Simulation summary

Pr2Ga (No. 194); r2SCAN; density of Pr d states at the Fermi level: 1.46 per eV per Pr atom